First-principles data

CoNiPt2 (space group P4/mmm) | r2SCAN | calculated density: 15.95 g/cc | decomposition energy (negative if stable): 7 meV atom⁻¹ | E<sub>coh</sub>: 5.32 eV atom⁻¹ | N(E<sub>F</sub>): 0.99 per eV per atom
Li4Sr3P4 (space group Immm) | HSE06 | calculated direct gap E<sub>g</sub>^dir: 0.93 eV
lanthanum nickel germanide (La<sub>2</sub>Ni<sub>2</sub>Ge) (space group Immm) | r2SCAN | Young's modulus of elasticity: 69 GPa
rhombohedral antimony(III) telluride (space group R-3m) | r²SCAN+rVV10 | formation energy from the elements: -0.13 eV atom⁻¹ [experiment: formation enthalpy -56.49 kJ/mol (273 K, metal solution calorimetry)]
lithium cadmium indium telluride (LiCd<sub>2</sub>InTe<sub>4</sub>) (space group I-42m) | r²SCAN+rVV10 | atomic volume: 33.6 A^3/atom
Sc5Te4 (space group I4/m), (210) surface | r2SCAN | work function: 3.19 eV
NaB3S5 (space group Pna21) | HSE06 | calculated band-gap energy: 3.72 eV
nickel silicide (Ni<sub>5</sub>Si) (space group Cmmm) | r²SCAN+rVV10 | bulk elastic modulus: 235 GPa
PdSe2 (space group C2/c) | r2SCAN | formation energy from the elements: -0.32 eV atom⁻¹
cubic CaNbO<sub>3</sub> | r2SCAN | net magnetic moment μ: 0.00 μ_B/atom
Mg<sub>2</sub>Te<sub>3</sub>O<sub>8</sub> (space group C2/c) | r2SCAN | bulk elastic modulus: 50 GPa
Fe3Al4 (space group I4/mmm) | r2SCAN | formation energy from the elements: -0.20 eV atom⁻¹